DFT results

formula, case, functional, remark, log10 of the uptake rate on W(110) over that on SiO2 (150 °C), log10 of the uptake rate on W(110) over that on SiO2 (250 °C), log10 of the uptake rate on W(110) over that on SiO2 (350 °C)
clean W(110) compared with amorphous SiO₂ with an OH density of 4.1 nm⁻², "initial uptake of trichloro(cyclopentadienyl)hafnium after the inhibitor aniline (100 Pa; a layer with a one-molecule gap in each cell wherever it stays), precursor gas at 10 Pa", transition-state theory on optB88-vdW//r2SCAN+rVV10 (no better than guessing on published processes), "r2SCAN+rVV10 missed its lab check on sticking probabilities; first steps on ideal surfaces, not a film's selectivity; one patch of a glass that a learned potential made; the slab has a lower form; this approach missed its lab check on selectivity; uptake on SiO2 may be too low; uptake on W(110) may be too high", 0.2, 1.0, 1.7